Simulation summary

Task: estimate the BEEF-vdW on rev-vdW-DF2 geometries result for an ordered monolayer of the aminosilane C14H16F17NSi (O-H* + R-SiMe2(NMe2) → O-SiMe2R* + HNMe2, R = 1H,1H,2H,2H-perfluorodecyl) on hydroxylated wurtzite ZnO(0001), with 5.6 bridging OH per nm² (2.22 molecules per nm², 2 per cell) (remark: not checked against measurements; the polar slab has an unscreened field).
Answer: reaction energy per molecule (from the uncoated surface and the gas, negative if favourable) -1.52 eV

Task: estimate the r2SCAN+rVV10 on rev-vdW-DF2 geometries result for an ordered monolayer of the alcohol C8H18O (R-OH → RO* + H*, R = octyl, H* on a surface anion) on unfunctionalized GaN(10-10) (4.06 molecules/nm², 2 per cell) (remark: not checked against measurements).
Answer: reaction energy per molecule (from the uncoated surface and the gas, negative if favourable) -3.22 eV

Task: estimate the r2SCAN+rVV10 on rev-vdW-DF2 geometries result for an ordered monolayer of the amine C4H11N (R-NH2 → RNH2*, R = butyl) on bare Ta(110) (4.35 molecules per nm², 1 per cell) (remark: not checked against measurements).
Answer: reaction energy per molecule (from the uncoated surface and the gas, negative if favourable) -1.35 eV and work function of the uncoated surface 5.01 eV

Q: What does r2SCAN+rVV10 on rev-vdW-DF2 geometries give for an ordered monolayer of the alcohol C10H5F17O (R-OH → RO* + ½ H2, R = 1H,1H,2H,2H-perfluorodecyl) on bare Rh(111) (2.3 molecules per nm², 1 per cell) (remark: not checked against measurements)?
A: The reaction energy per molecule (from the uncoated surface and the gas, negative if favourable) is -1.18 eV and the work function of the uncoated surface is 5.24 eV.

Task: estimate the rev-vdW-DF2 result for an ordered monolayer of the amine C8H19N (R-NH2 → RNH2*, R = octyl) on adsorbate-free α-Al2O3(1-102) (2.74 molecules/nm², 2 per cell) (remark: not checked against measurements).
Answer: reaction energy per molecule (from the uncoated surface and the gas, negative if favourable) -2.28 eV and reaction energy per area (from the uncoated surface and the gas, negative if favourable) -6.3 eV/nm²

Task: estimate the BEEF-vdW on rev-vdW-DF2 geometries result for an ordered monolayer of the sulfonic acid C6H6O3S (R-SO3H → RSO3* + H*, R = phenyl, H* on a surface anion) on clean (-111) surface of monoclinic ZrO2 (4.51 molecules/nm², 2 per cell) (remark: not checked against measurements).
Answer: reaction energy per molecule (from the uncoated surface and the gas, negative if favourable) -1.88 eV

Q: What does BEEF-vdW on rev-vdW-DF2 geometries give for an ordered monolayer of the carboxylic acid C13H23F3O2 (R-COOH → RCOO* + ½ H2, R = 12,12,12-trifluorododecyl) on bare Co(0001) surface (3.17 molecules/nm², 1 per cell) (remark: not checked against measurements)?
A: The reaction energy per molecule (from the uncoated surface and the gas, negative if favourable) is -1.52 eV and the work function of the uncoated surface is 5.14 eV.